We ran ωB97X-D3(BJ) on the gas-phase addition WOF4 + SiCl(CH3)3 → W(Si(CH3)3(O))ClF4 and found that its Hirshfeld atomic charge q(W) in the product is 0.89 e and its Hirshfeld atomic charge q(Si) in the product is 0.47 e.